compound	space group	case	method	E_vac − E_F [eV]	lab value
(2 0 -1)-oriented B36CSc2Si9 surface	Cm	terminated by 2 Sc, with Si beneath	r2SCAN	4.14	-
Ti3NiAl2O	Fd-3m	(100) surface, ending in 4 Ti over Ti	r2SCAN	3.70	-
(0 0 1)-oriented MnP-type PtSi surface	-	Si-terminated, with Pt beneath	r2SCAN	4.86	PtSi (Pnma): work function 4.97 eV
Ag8In	I4/mmm	(110) surface, ending in 3 Ag over 3 Ag	r2SCAN	4.11	-
(11-20)-oriented C6CoDyN6 surface	P63/mmc	terminated by 2 C, with 2 N and DyCoC2N2 beneath	r2SCAN	4.26	-
(2 0 -1)-oriented Al3Sr2Zn surface	Cm	Sr-terminated, with Al and Al beneath	r2SCAN	2.51	-
YNi4In	F-43m	(110) surface, ending in 2 Ni over YNi2In	r2SCAN	4.10	-
YbCuGa3	C2/m	(10-2) surface, ending in YbCuGa3 over YbCuGa3	r2SCAN	4.08	-
(0 1 1)-oriented Al2Si2Sr3 surface	Immm	terminated by half a layer of Sr, with Sr and Si beneath	r2SCAN	2.65	-
hexagonal ZrP	P63/mmc	(10-11) surface, ending in Zr over P	r2SCAN	3.09	-
(0 0 1)-oriented Al2Pt2Sr surface	I4/mmm	terminated by half a layer of Sr, with Pt beneath	r2SCAN	2.23	-
HfVSi	P4/nmm	(101) surface, ending in half a plane of Hf over Hf	r2SCAN	3.43	-
(10-10)-oriented CaCu5-type Co5Y surface	-	Co-terminated, with 2 Co beneath	r2SCAN	4.83	-
(1 0 1)-oriented In3Rb2 surface	I4/mmm	Rb-terminated, with In beneath	r2SCAN	2.22	-
Tb2Cu2In	P4/mbm	(100) surface, ending in Tb over Cu	r2SCAN	3.11	-
(1 3 3)-oriented BaCu2P4 surface	Fddd	CuP2-terminated, with P beneath	r2SCAN	3.87	-